Calculations on orthorhombic GaAlNSb (P2221) with DFT (r2SCAN) yield an average volume per atom of 18 Å³ per atom.
Calculations on monoclinic Ge2BiSbTe5 (Cm) with PET-OMat-S (machine-learned potential) yield an average volume per atom of 33 Å³ per atom.